Computed values

Calculations on hexagonal MoSi2 (P6_222) (C40-type structure, fully relaxed shear deformation in the (0001)[-12-10] system) with r²SCAN (remark: treated as a metal, though r2SCAN gives it a small gap) yield a distance between the Mo-Si neighbours that the load stretches most (at 17.5% shear strain) of 2.758 Å, a distance between the Mo-Si neighbours that the load stretches most (at 19.8% shear strain) of 2.796 Å, a distance between the Mo-Si neighbours that the load stretches most (at 20.6% shear strain) of 2.804 Å, a distance between the Mo-Si neighbours that the load stretches most (at 21% shear strain) of 2.809 Å, a distance between the Mo-Si neighbours that the load stretches most (at 21.4% shear strain) of 2.811 Å and a distance between the Mo-Si neighbours that the load stretches most (at 21.9% shear strain) of 2.762 Å.